According to transition-state theory on r2SCAN+rVV10, the reaction NH3(g) + CH3* → NH2* + CH4(g) (exchange with a surface group; the molecule's H atom bonds to the surface group's C atom, and the rest of the molecule stays on the surface) at a surface In atom on otherwise adsorbate-free InN(11-20) surface (H adsorbed on a neighbouring N atom, 1.40 nm² slab cell) (remark: not checked against measurements) has a log10 of the rate of crossing the barrier in s⁻¹ (from the gas at 1 Torr, per free site, 550 °C) of 1.3, a log10 of the rate of crossing the barrier in s⁻¹ (from the gas at 1 Torr, per free site, 700 °C) of 1.4, a log10 of the rate constant of crossing the barrier in s⁻¹ (from the adsorbed state, 400 °C) of 0.9, a log10 of the rate constant of crossing the barrier in s⁻¹ (from the adsorbed state, 550 °C) of 3.1 and a log10 of the rate constant of crossing the barrier in s⁻¹ (from the adsorbed state, 700 °C) of 4.5.
At the transition-state theory on rev-vdW-DF2//r2SCAN+rVV10 level, the etch step (*C)3Si(OH) + H2O(g) → (*C)2Si(OH)2 + *CH (H2O breaking the Si-C back bond) on 4H-SiC(0001) surface with each topmost Si atom terminated by one H atom (lateral cell size: 0.98 nm²) (remark: r2SCAN+rVV10 missed its lab check on barriers; on the hexagonally stacked one of this polytype's two terraces) shows a log10 of the rate of crossing the barrier in s⁻¹ (from the gas at 1 Torr, per free site, 25 °C) of -43.5, a log10 of the rate of crossing the barrier in s⁻¹ (from the gas at 1 Torr, per free site, 250 °C) of -24.2, a log10 of the rate of crossing the barrier in s⁻¹ (from the gas at 1 Torr, per free site, 600 °C) of -13.9, a log10 of the rate constant of crossing the barrier in s⁻¹ (from the adsorbed state, 25 °C) of -39.7, a log10 of the rate constant of crossing the barrier in s⁻¹ (from the adsorbed state, 250 °C) of -18.3 and a log10 of the rate constant of crossing the barrier in s⁻¹ (from the adsorbed state, 600 °C) of -7.0.
At the transition-state theory on RPBE//r2SCAN+rVV10 level, the reaction O-AlMeCl* + H2O2 → O-AlCl(OMe)* + H2O (oxidant's insertion; following O-H* + AlMe2Cl → O-AlMeCl* + CH4; the grafted Al is bonded to one O and one OH of the surface) on (101) face of α-cristobalite (SiO<sub>2</sub>) bearing 4.9 single silanols (≡Si–OH) per square nanometre (computational cell spanning 1.63 nm^2) (remark: not checked against measurements; a higher saddle may lie on the way) shows a log10 of the rate of crossing the barrier in s⁻¹ (from the gas at 1 Torr, per free site, 100 °C) of -9.6, a log10 of the rate of crossing the barrier in s⁻¹ (from the gas at 1 Torr, per free site, 200 °C) of -7.3, a log10 of the rate of crossing the barrier in s⁻¹ (from the gas at 1 Torr, per free site, 300 °C) of -5.8, a log10 of the rate of crossing the barrier in s⁻¹ (from the gas at 1 Torr, per free site, 400 °C) of -4.7, a log10 of the rate constant of crossing the barrier in s⁻¹ (from the adsorbed state, 100 °C) of -2.6 and a log10 of the rate constant of crossing the barrier in s⁻¹ (from the adsorbed state, 200 °C) of 0.7.
According to transition-state theory on ωB97M-V//r2SCAN+rVV10, the reaction O-H* + WF6 → O-WF5* + HF (first ligand exchange) on rutile SnO<sub>2</sub>(110), hydroxylated with 4.7 terminal OH/nm² and 4.7 bridging OH/nm² (1.29 nm² simulation cell) (remark: r2SCAN+rVV10 missed its lab check on barriers; sensitive to the slab's thickness; the products lie above the transition state) has a log10 of the rate of crossing the barrier in s⁻¹ (from the gas at 1 Torr, per free site, 400 °C) of 3.9, a log10 of the rate constant of crossing the barrier in s⁻¹ (from an intermediate, 100 °C) of 2.4, a log10 of the rate constant of crossing the barrier in s⁻¹ (from an intermediate, 200 °C) of 4.7, a log10 of the rate constant of crossing the barrier in s⁻¹ (from an intermediate, 300 °C) of 6.3 and a log10 of the rate constant of crossing the barrier in s⁻¹ (from an intermediate, 400 °C) of 7.4.